{"formula": "LiGaO2", "sg": "I-42d", "case": "(110)-oriented surface, slab thickness = 6.3 Å", "xc": "hybrid DFT (HSE06)", "electron affinity (EA) [eV]": 2.9}
{"formula": "Pb4SnSe2Te3", "sg": "Imm2", "case": "(100) surface, 8.9 Å film", "xc": "DFT (PBEsol)", "electron affinity (EA) [eV]": 3.9}
{"formula": "ZrSnS4", "sg": "Imma", "case": "(110)-oriented surface, slab thickness = 5.1 Å", "xc": "HSE03", "electron affinity (EA) [eV]": 4.5}
{"formula": "Sr2Pb", "sg": "Pnma", "case": "(001)-oriented surface, slab thickness = 10.1 Å", "xc": "HISS+SOC", "remark": "doubtful: the k-points may have missed a band edge, or a crossing of bands", "electron affinity (EA) [eV]": 2.5}
{"formula": "BaHfSe3", "sg": "Cmcm", "case": "(110) surface, 10.0 Å film", "xc": "optB88-vdW", "electron affinity (EA) [eV]": 3.7}
{"formula": "TaO2", "sg": "P2_1/c", "case": "(001)-oriented surface, slab thickness = 10.1 Å", "xc": "DFT (r2SCAN)", "electron affinity (EA) [eV]": 3.7}
{"formula": "RbInP", "sg": "C2/m", "case": "(010)-oriented surface, slab thickness = 6.2 Å", "xc": "DFT (r2SCAN)", "electron affinity (EA) [eV]": 2.5}
{"formula": "MoTlOI4", "sg": "C2", "case": "nanosheet, 2-layer-thick film", "xc": "r2SCAN+rVV10", "remark": "not the ground state", "electron affinity (EA) [eV]": 5.2}
{"formula": "ordered Cd0.75Hg0.25Se", "sg": "Pmn2_1", "case": "(110)-oriented surface, slab thickness = 11.3 Å", "xc": "hybrid DFT (HSE06)", "electron affinity (EA) [eV]": 4.3}
{"formula": "orthorhombic BaCu2S2", "case": "(001)-oriented surface, slab thickness = 20.4 Å", "xc": "DFT (PBEsol)", "electron affinity (EA) [eV]": 2.0}
{"formula": "MgCdSSe", "sg": "Pmn2_1", "case": "(100)-oriented surface, slab thickness = 6.2 Å", "xc": "MGGAC", "electron affinity (EA) [eV]": 3.1}
{"formula": "InAl4N2P3", "sg": "R3m", "case": "(11-20)-oriented surface, slab thickness = 3.6 Å", "xc": "r2SCAN+rVV10", "electron affinity (EA) [eV]": 3.6}
{"formula": "SnSi8C", "sg": "Cm", "case": "(010)-oriented surface, slab thickness = 3.7 Å", "xc": "DFT (LDA)", "electron affinity (EA) [eV]": 4.4}
{"formula": "ordered W0.5Mo0.5S2", "sg": "Pc", "case": "nanosheet, 1 monolayer", "xc": "rev-vdW-DF2", "electron affinity (EA) [eV]": 4.2}
{"formula": "ScSCl", "sg": "Pmmn", "case": "nanosheet, 1 monolayer", "xc": "rev-vdW-DF2", "electron affinity (EA) [eV]": 4.8}
{"formula": "SrCa5S6", "sg": "C2/m", "case": "(010) surface, 18.1 Å film", "xc": "vdW-DF3-opt1", "electron affinity (EA) [eV]": 2.8}
{"formula": "In3SeF7", "case": "Cl on the F site (site 1 of 3) in a sheet, 1/21 substitution", "xc": "HISS", "remark": "doubtful", "electron affinity (EA) [eV]": 3.6}
{"formula": "Sc2In2GaN5", "sg": "C2/m", "case": "(110)-oriented surface, slab thickness = 12.1 Å", "xc": "r2SCAN+rVV10", "electron affinity (EA) [eV]": 3.4}
{"formula": "Na2AuCoO4", "sg": "Amm2", "case": "(010)-oriented surface, slab thickness = 3.6 Å", "xc": "HISS", "remark": "not the ground state", "electron affinity (EA) [eV]": 2.1}
{"formula": "MgCd2S3", "sg": "P-3m1", "case": "(10-10)-oriented surface, slab thickness = 6.5 Å", "xc": "hybrid DFT (HSE06)", "electron affinity (EA) [eV]": 3.7}
{"formula": "2H-SnS2", "sg": "P-3m1", "case": "sheet, 2 layers", "xc": "r2SCAN+D3(BJ)", "electron affinity (EA) [eV]": 5.1, "observed": "SnS2 (P-3m1): electron affinity = 4.2 eV"}
{"formula": "M-fergusonite LuNbO4", "case": "(010)-oriented surface, slab thickness = 16.2 Å", "xc": "DFT (r2SCAN)", "electron affinity (EA) [eV]": 3.7}
{"formula": "WMo3Se4Te4", "case": "neutral Te vacancy (site 2 of 4) in a sheet, 72-atom cell", "xc": "r2SCAN+D3(BJ)-ATM", "remark": "doubtful", "electron affinity (EA) [eV]": 4.6}
{"formula": "KTaO3", "sg": "C2/c", "case": "(110)-oriented surface, slab thickness = 7.8 Å", "xc": "HLE17", "electron affinity (EA) [eV]": 3.0}
{"formula": "MgCuZn2Se4", "sg": "I-42m", "case": "(100)-oriented surface, slab thickness = 11.2 Å", "xc": "r2SCAN+D3(BJ)", "electron affinity (EA) [eV]": 3.8}
{"formula": "Sc2Te3", "sg": "Immm", "case": "(010)-oriented surface, slab thickness = 14.4 Å", "xc": "BEEF-vdW", "electron affinity (EA) [eV]": 4.6}
{"formula": "InGaSTe", "sg": "P-3m1", "case": "sheet, 1 layer", "xc": "r2SCAN+rVV10", "remark": "doubtful", "electron affinity (EA) [eV]": 4.8}
{"formula": "BaCaCdPAs", "sg": "Cmc2_1", "case": "(010)-oriented surface, slab thickness = 8.6 Å", "xc": "SCAN", "electron affinity (EA) [eV]": 1.5}
{"formula": "InAl2NP2", "sg": "Imm2", "case": "(100)-oriented surface, slab thickness = 9.4 Å", "xc": "r2SCAN+D4", "electron affinity (EA) [eV]": 3.9}
{"formula": "Ge", "sg": "P4_32_12", "case": "(100)-oriented surface, H-passivated thin film, t = 14.8 Å", "xc": "rMS-RPBEl", "electron affinity (EA) [eV]": 3.7}
{"formula": "Ge2Si5C", "sg": "Cm", "case": "(010)-oriented surface, slab thickness = 9.2 Å", "xc": "hybrid DFT (HSE06)", "electron affinity (EA) [eV]": 4.4}
{"formula": "KCuH2", "sg": "C2/m", "case": "(110) surface, 4.2 Å film", "xc": "PBEsol+D3(BJ)", "electron affinity (EA) [eV]": 1.9}